Computed values

[hybrid DFT (HSE06)] ZrPdIn2 (P4/mmm), (110) slab, 6.8 Å thick: theoretical bandgap = 0.00 eV
[r2SCAN+rVV10] HfTa5Mo4 (P4/mmm), (110) slab, 4.5 Å thick: theoretical bandgap = 0.00 eV
[hybrid DFT (HSE06)] TiTa2C2 (C2/c), (110) slab, 4.4 Å thick: theoretical bandgap = 0.00 eV
[hybrid DFT (HSE06)] Y6AsN2S2 (C2/m), (110) slab, 5.3 Å thick: theoretical bandgap = 0.00 eV
[HISS+SOC] Cu2InGaSe2Te2 (C2), (100) slab, 5.9 Å thick: theoretical bandgap = 1.90 eV
[hybrid DFT (HSE06)] Mg4CuO5 (I4/mmm), (110) slab, 6.3 Å thick (remark: doubtful): theoretical bandgap = 1.16 eV
[DFT (PBEsol)] ZnCdHg8S4Se6 (C222) (remark: doubtful: it relaxed to a cell whose proportions differ from the given one's by over 8%): theoretical bandgap = 0.00 eV
[HSE06+D3] HfSnSe4 (P21/m), sheet, 2-layer stack: theoretical bandgap = 1.33 eV
[hybrid DFT (HSE06)] TiMnS4 (P2/m), sheet, 2-layer stack (remark: doubtful: the gap is so narrow that the bands may be crossed or inverted): theoretical bandgap = 0.12 eV
[AM05] Ti3Rh6FeCo2 (C2/m) (remark: not the ground state): theoretical bandgap = 0.00 eV
[hybrid DFT (HSE06)] Sr2Pt2In (C2/c), (010) slab, 8.9 Å thick: theoretical bandgap = 0.00 eV
[hybrid DFT (HSE06)] CaRhP (P213): theoretical bandgap = 0.00 eV
[DFT (PBEsol)] Cs3Rb3Bi2 (P3m1), (11-20) slab, 12.9 Å thick (remark: doubtful: the gap is so narrow that the bands may be crossed or inverted): theoretical bandgap = 0.10 eV
[DFT (r2SCAN)] ScNb2B4 (Immm), (010) slab, 8.4 Å thick: theoretical bandgap = 0.00 eV
[hybrid DFT (HSE06)] PdAl4Si (R-3m): theoretical bandgap = 0.00 eV
[hybrid DFT (HSE06)] TlAsF6 (R-3): theoretical bandgap = 6.51 eV